Formula	Symmetry	Theory	Remark	Result
Fm-3m CaF2(111) on Immm K2PtS2(011)	-	r2SCAN+rVV10 with HSE06 band edges	-	band offset VBM(film) − VBM(substrate) -5.30 eV; band offset CBM(film) − CBM(substrate) 1.79 eV
tetragonal TaCo2Be	P4/mmm	DFT (PBEsol)	-	magnetization M 0.0 μB per atom
monoclinic BiVO4(11-1) on a BiO2(001) substrate	-	r2SCAN+rVV10	-	interfacial work of separation 0.787 J m-2; shortest distance across the interface 2.18 Å; interface dipole 0.0425 eV
HfS2 on Mo0.5W0.5Se2	-	r2SCAN+rVV10 with HSE06 band edges	-	band offset CBM(top layer) − CBM(bottom layer) -1.16 eV
TiN(100) on a ZnGa2O4(100) substrate	-	r2SCAN+rVV10	-	shortest distance across the interface 1.74 Å; interface dipole -2.11 eV
In3ZrSn3O12	R3	DFT (r2SCAN)	with spin-orbit coupling	formation energy ΔEcp relative to the most competing phases 121 meV/atom
Si0.59375Ge0.40625/Si heterostructure on Si(110)	-	HSE06+SOC	-	band offset CBM(second layer) − CBM(first layer) -0.0952 eV; band offset VBM(first layer) − VBM(second layer) 0.445 eV; calculated bandgap of the first layer 0.772 eV; calculated bandgap of the second layer 1.12 eV
LuS(100)/CdF2(111) Schottky contact	-	r2SCAN+rVV10 with HSE06 band edges	this method failed a lab check: a barrier's change between two metals on one substrate	n-type barrier height 0.0471 eV; p-type barrier height 5.18 eV
rhombohedral Al2O3(01-12) on a trigonal SiO2(10-11) substrate, fit 2	-	r2SCAN+rVV10	-	shortest distance across the interface 1.62 Å
P3121 BaZnO2(10-10) on I4/mmm Bi2O2Se(101)	-	r2SCAN+rVV10 with HSE06 band edges	-	band offset VBM(film) − VBM(substrate) -0.748 eV; band offset CBM(film) − CBM(substrate) 2.28 eV
P63/mmc InSe(0001) on Fm-3m BaF2(111)	-	r2SCAN+rVV10	-	interfacial work of separation 0.223 J m-2; shortest distance across the interface 3.02 Å; interface dipole 0.208 eV
Imma MgB7(001) on F-43m ZnS(110)	-	r2SCAN+rVV10	-	interfacial work of separation 1.66 J m-2; shortest distance across the interface 1.89 Å; interface dipole -0.183 eV